r²SCAN gives ScZr4Ru5 (P4/mmm) a lattice constant a of 3.251 Å, a lattice constant c of 16.23 Å, a density of 8.857 g/cm³, a mean distance to the nearest neighbour of 2.791 Å and a shortest distance between two atoms of 2.762 Å.
r²SCAN predicts that gallium incorporated on the vanadium sublattice (Ga_V) (site 4 of 4) in vanadium oxydifluoride (P1, triclinic) (site fraction 1/12) has a lattice constant a of 5.105 Å, a lattice constant b of 5.113 Å, a lattice constant c of 9.130 Å, a mean distance from the doped site to its 6 nearest neighbours of 1.908 Å and a change in volume per atom of -0.284 %.
r²SCAN predicts that gold incorporated on the rhodium sublattice (Au_Rh) in Mg₃Ni₇RhY (R3m, rhombohedral) (site fraction 1/4) has a lattice constant a of 4.838 Å, a lattice constant c of 24.59 Å, a mean distance from the doped site to its 12 nearest neighbours of 2.754 Å and a change in volume per atom of 0.697 %.
r²SCAN gives W substituting for Ir (site 1 of 2) in TaIr (Pmma) (16.7% W) a lattice constant a of 13.77 Å, a lattice constant b of 2.945 Å, a lattice constant c of 4.764 Å, a mean distance from the doped site to its 12 nearest neighbours of 2.900 Å and a change in volume per atom of 1.524 %.
r²SCAN gives gallium incorporated on the silicon sublattice (Ga_Si) (site 1 of 7) in Si₁₃Sn (Imm2, orthorhombic) (site fraction 1/26) a lattice constant a of 3.887 Å, a lattice constant b of 27.42 Å, a lattice constant c of 5.549 Å, a mean distance from the doped site to its 4 nearest neighbours of 2.406 Å and a change in volume per atom of 0.444 %.
r²SCAN gives In₂S₅ (Cc, monoclinic) a lattice constant a of 4.026 Å, a lattice constant b of 15.26 Å and a lattice constant c of 11.20 Å.
r²SCAN predicts that P substituting for N (6-fold site) in Mg3BN3 (P4/mmm) (1 in 24) has a lattice constant a of 3.122 Å, a lattice constant c of 7.942 Å, a mean distance from the doped site to its 6 nearest neighbours of 2.370 Å and a change in volume per atom of 3.712 %.
r²SCAN predicts that GaIn₁₂Sn₃ (P4/mmm, tetragonal) has a lattice constant a of 4.879 Å and a lattice constant c of 17.45 Å.
rVV10 predicts that tin incorporated on the indium sublattice (Sn_In) in Bi₂Cu₂InO₄Se₂ (I4/mmm, tetragonal) (site fraction 1/4) has a lattice constant a of 3.873 Å, a lattice constant c of 24.79 Å and a change in volume per atom of -1.492 %.
r²SCAN predicts that AgAuMg₂ (P4/mmm, tetragonal) has a lattice constant a of 4.564 Å and a lattice constant c of 3.399 Å.
r²SCAN predicts that AlLa₂Si (Amm2, orthorhombic) has a lattice constant a of 4.137 Å, a lattice constant b of 4.607 Å, a lattice constant c of 11.61 Å, a density of 4.997 g/cm³, a mean distance to the nearest neighbour of 2.897 Å and a shortest distance between two atoms of 2.574 Å.
r²SCAN predicts that Al₃BaCu₂ (P6/mmm, hexagonal) has a lattice constant a of 5.646 Å and a lattice constant c of 4.167 Å.
GGA-PBEsol gives sulfur incorporated on the selenium sublattice (S_Se) (next to 1 Pd and 3 Rh) in PdRh₅Se₈ (F222, orthorhombic) (site fraction 1/16) a lattice constant a of 10.11 Å, a lattice constant b of 10.29 Å, a lattice constant c of 10.30 Å, a mean distance from the doped site to its 4 nearest neighbours of 2.337 Å and a change in volume per atom of -0.909 %.
r²SCAN gives KLaSe₄Si (P2₁, monoclinic) a lattice constant a of 6.873 Å, a lattice constant b of 7.041 Å and a lattice constant c of 9.040 Å.
r²SCAN predicts that Pd substituting for Pt in BaMgPt2Al (I-4m2) (1 in 10) has a lattice constant a of 4.319 Å, a lattice constant c of 11.69 Å, a mean distance from the doped site to its 5 nearest neighbours of 2.699 Å and a change in volume per atom of 0.279 %.
r²SCAN gives antimony incorporated on the tellurium sublattice (Sb_Te) (site 3 of 3) in Pb₄SeTe₃ (R3̄m, rhombohedral) (with 5.56% antimony) a lattice constant a of 4.542 Å, a lattice constant c of 89.57 Å, a mean distance from the doped site to its 6 nearest neighbours of 3.151 Å and a change in volume per atom of -0.466 %.
r²SCAN predicts that Al₃Cu₂NiSc₂Zr (Amm2, orthorhombic) has a lattice constant a of 3.554 Å, a lattice constant b of 11.99 Å, a lattice constant c of 6.864 Å, a density of 5.087 g/cm³, a mean distance to the nearest neighbour of 2.590 Å and a mean distance from Al to its 12 nearest neighbours of 2.845 Å.
r²SCAN predicts that CdCu₂SeSnTe₃ (Cm, monoclinic) has a lattice constant a of 8.698 Å, a lattice constant b of 8.711 Å, a lattice constant c of 7.445 Å and a β of the conventional cell of 125.3 °.
r²SCAN predicts that vanadium incorporated on the indium sublattice in InNb₃ (Pm3̄n, cubic) (site fraction 1/8) has a lattice constant a of 5.288 Å, a mean distance from the doped site to its 12 nearest neighbours of 2.884 Å and a change in volume per atom of -1.036 %.
r²SCAN predicts that platinum incorporated on the iridium sublattice (Pt_Ir) (4-fold site) in BaIr₂Sn₂ (Cmme, orthorhombic) (site fraction 1/12) has a lattice constant a of 6.465 Å, a lattice constant b of 6.560 Å, a lattice constant c of 11.01 Å, a mean distance from the doped site to its 4 nearest neighbours of 2.704 Å and a change in volume per atom of 0.360 %.
r²SCAN predicts that platinum incorporated on the copper sublattice (Pt_Cu) in AgAl₆Cu (Fm3̄m, cubic) (site fraction 1/4) has a lattice constant a of 7.936 Å, a mean distance from the doped site to its 12 nearest neighbours of 2.811 Å and a change in volume per atom of -0.007 %.
r²SCAN gives platinum incorporated on the cobalt sublattice (Pt_Co) (4-fold site) in Co₁₂Hf₂Si₇ (P6̄, hexagonal) (site fraction 1/24) a lattice constant a of 8.986 Å, a lattice constant c of 3.554 Å, a mean distance from the doped site to its 4 nearest neighbours of 2.370 Å and a change in volume per atom of 1.392 %.
r²SCAN predicts that manganese incorporated on the copper sublattice (Mn_Cu) in AlCuRh₂ (Fm3̄m, cubic) (site fraction 1/8) has a lattice constant a of 5.929 Å, a mean distance from the doped site to its 8 nearest neighbours of 2.573 Å and a change in volume per atom of 0.523 %.
r²SCAN gives Mo substituting for Cr (9-fold site) in Cr5B2P (Fmmm) (1 in 20) a lattice constant a of 7.806 Å, a lattice constant b of 7.827 Å, a lattice constant c of 10.33 Å, a mean distance from the doped site to its 9 nearest neighbours of 2.448 Å and a change in volume per atom of 1.526 %.
r²SCAN predicts that h-barium titanate has a lattice constant a of 5.731 Å and a lattice constant c of 13.97 Å. In the lab, it shows a = 5.735, c = 14.05 Å (hexagonal).
GGA-PBEsol gives Bi substituting for Sn in TlSnCl3 (R3c) (1 in 6) a lattice constant a of 7.575 Å, a lattice constant c of 19.42 Å, a mean distance from the doped site to its 3 nearest neighbours of 2.769 Å and a change in volume per atom of 2.504 %.
r²SCAN predicts that bismuth incorporated on the antimony sublattice (Bi_Sb) in GaHRbSb (P3m1, trigonal) (site fraction 1/9) has a lattice constant a of 4.409 Å, a lattice constant c of 6.297 Å, a mean distance from the doped site to its 3 nearest neighbours of 2.761 Å and a change in volume per atom of 0.567 %.
r²SCAN gives GaAl3P3Bi (Cm) a lattice constant a of 6.920 Å, a lattice constant b of 3.991 Å, a lattice constant c of 13.27 Å, a density of 4.101 g/cm³, a mean distance to the nearest neighbour of 2.412 Å and a mean distance from Bi to its 4 nearest neighbours of 2.639 Å.
r²SCAN gives Se substituting for Al in AgAlO2 (Pna21) (1 in 8) a lattice constant a of 5.440 Å, a lattice constant b of 7.061 Å, a lattice constant c of 5.425 Å, a mean distance from the doped site to its 4 nearest neighbours of 1.844 Å and a change in volume per atom of 1.863 %.
r²SCAN gives Ca₂O₈SnTi₂ (C2/m, monoclinic) a lattice constant a of 11.29 Å, a lattice constant b of 6.105 Å, a lattice constant c of 5.253 Å, a density of 4.159 g/cm³, a mean distance to the nearest neighbour of 2.017 Å and a β of the conventional cell of 111.2 °.
r²SCAN gives bismuth incorporated on the strontium sublattice (Bi_Sr) in strontium orthostannate (Cmce, orthorhombic) (site fraction 1/8) a lattice constant a of 5.776 Å, a lattice constant b of 12.60 Å, a lattice constant c of 5.868 Å, a mean distance from the doped site to its 8 nearest neighbours of 2.747 Å and a change in volume per atom of 2.576 %.
r²SCAN predicts that CaMo₆Te₆ (P6̄, hexagonal) has a lattice constant a of 9.235 Å and a lattice constant c of 4.589 Å.